Calculated properties

- InGaN₂ (R3m, rhombohedral): DFT-PBE mean atomic volume 13.9 Å³ per atom